Computed values

[WC] Sn3 Te1 in P4/mmm (remark: doubtful): D(E) averaged from about 0.2 eV below to about 0.2 eV above E_F = 0.504 states/eV per atom, mean Fermi velocity ⟨v_F⟩ = 7.711 10⁵ m/s
[PET-OMat-S (machine-learned potential)] Cu2 La2 S5 in P4_2/m: heat of formation = -1.23 eV atom⁻¹
[evGW@r²SCAN] As1 B2 P1 in R3m, +1.2% equibiaxial strain in (10-10): calculated minimum direct band gap = 3.748 eV
[revTPSS] BaAl2ZrO6 in R-3: heat of formation = -3.10 eV atom⁻¹